{"formula": "Ca2Mg3Cu", "sg": "No. 166", "xc": "DFT-HSE06", "remark": "doubtful: it includes the strain energy of another functional's geometry", "enthalpy of formation [eV per atom]": -0.06}
{"formula": "SrMgSi", "sg": "No. 62", "xc": "DFT-r2SCAN", "enthalpy of formation [eV per atom]": -0.47}
{"formula": "AgSn2", "sg": "No. 166", "xc": "DFT (LDA)", "enthalpy of formation [eV per atom]": 0.01}
{"formula": "InGa3As3P", "sg": "Pm", "xc": "r²SCAN+rVV10", "enthalpy of formation [eV per atom]": -0.41}
{"formula": "Ag2CuSbS4", "sg": "I-42m", "xc": "DFT-HSE06", "remark": "doubtful: it includes the strain energy of another functional's geometry", "enthalpy of formation [eV per atom]": -0.21}
{"formula": "ZrTi2InC", "sg": "No. 123", "xc": "DFT-r2SCAN", "enthalpy of formation [eV per atom]": -0.66}
{"formula": "HfPt2Ni", "sg": "P4/mmm", "xc": "GAM", "enthalpy of formation [eV per atom]": -0.80}
{"formula": "full-Heusler MnRh2Ge", "xc": "DFT-r2SCAN", "enthalpy of formation [eV per atom]": -0.59}
{"formula": "Cs2Rb2Br3I", "sg": "No. 65", "xc": "WC", "remark": "doubtful: it includes the strain energy of another functional's geometry", "enthalpy of formation [eV per atom]": -1.82}
{"formula": "Fe2Pd5Pt", "sg": "No. 139", "xc": "DFT-HSE06", "enthalpy of formation [eV per atom]": -0.38}
{"formula": "AlGaTe3", "sg": "No. 11", "xc": "HSE06+D3(BJ)", "enthalpy of formation [eV per atom]": -0.33}
{"formula": "NbRhPtPd", "sg": "I-4m2", "xc": "DFT-r2SCAN", "enthalpy of formation [eV per atom]": -0.58}
{"formula": "SrCaO2", "sg": "P4/mmm", "xc": "MS-B86bl", "enthalpy of formation [eV per atom]": -2.69}
{"formula": "K2TlInI4", "sg": "No. 10", "xc": "r²SCAN+rVV10", "enthalpy of formation [eV per atom]": -1.33}
{"formula": "Hg2PCl2", "sg": "No. 12", "xc": "MS0", "enthalpy of formation [eV per atom]": -0.47}
{"formula": "NbAl2", "sg": "P2/m", "xc": "RPA@r²SCAN", "enthalpy of formation [eV per atom]": -0.25}
{"formula": "BaMg2AgAu", "sg": "I4mm", "xc": "DFT-PBEsol", "enthalpy of formation [eV per atom]": -0.41}
{"formula": "Pd4CuAl3", "sg": "No. 123", "xc": "r²SCAN+SOC", "enthalpy of formation [eV per atom]": -0.75}
{"formula": "Ir2NiCoAl4", "sg": "No. 65", "xc": "AM05", "enthalpy of formation [eV per atom]": -0.78}
{"formula": "Zr5Ag", "sg": "No. 123", "xc": "PET-MAD-S 1.6 (machine-learned potential)", "enthalpy of formation [eV per atom]": -0.01}
{"formula": "Ta2V3Ge", "sg": "No. 166", "xc": "DFT-HSE06", "enthalpy of formation [eV per atom]": -0.34}
{"formula": "Ta2MoVC4", "sg": "No. 25", "xc": "DFT-r2SCAN", "enthalpy of formation [eV per atom]": -0.22}
{"formula": "Cs3In2I5", "sg": "No. 12", "xc": "PET-MAD-S 1.6 (machine-learned potential)", "enthalpy of formation [eV per atom]": -1.36}
{"formula": "Ra2Be4AsP3", "sg": "Amm2", "xc": "r²SCAN+rVV10", "enthalpy of formation [eV per atom]": -0.79}